| crystal | functional | remark | result |
|---|---|---|---|
| tetragonal Ta$_{3}$B$_{2}$(111) contact to cubic CsCl(110) | r2SCAN+rVV10 with HSE06 band edges | this method failed a lab check: a barrier's change between two metals on one substrate | barrier height Φ$_{Bn}$ 0.72 eV; barrier height Φ$_{Bp}$ 5.87 eV |
| a-Al$_{2}$Be$_{2}$O$_{5}$/4H-SiC stack | r2SCAN with hybrid band edges | a learned potential made the glass; this method failed a lab check: barrier for electrons | conduction band discontinuity (barrier for electrons) 1.451 eV |
| HfO$_{2}$($\bar{1}$11) (baddeleyite structure)/Mo(110) interface | r2SCAN+rVV10 with HSE06 band edges | - | barrier height Φ$_{Bn}$ 1.82 eV |
| cubic La(111) contact to cubic CeO$_{2}$(111) | r2SCAN+rVV10 with HSE06 band edges | this method failed a lab check: a barrier's change between two metals on one substrate | barrier height Φ$_{Bn}$ 0.70 eV; barrier height Φ$_{Bp}$ 2.78 eV |